Computed values

Compound  Symmetry  Theory  Average volume per atom [Å^3/atom]
trigonal ZrNi₂P₂  P-3m1, #164  SCAN+rVV10  14.2
tetragonal Ba₂YO₄  I4/mmm, #139  SevenNet-0 (machine-learned potential)  19.0